Computed values

| Compound | Space group | System | Theory | Remark | Calculated band gap [eV] |
|---|---|---|---|---|---|
| InGaAl3Sb5 | Imm2 | - | DFT-LDA | - | 0.5 |
| Sn₂GeZnO₄ | Pm, monoclinic | - | r2SCAN+rVV10 | - | 0.5 |
| WAgCu | - | (100) surface slab, thickness ~11 Å, Au replacing the outermost Ag atoms | HSE | - | 0.0 |
| Ba₂TiMnSe₆ | - | (101̄0) surface slab, thickness ~12 Å, S replacing the outermost Se atoms | HSE | doubtful | 0.2 |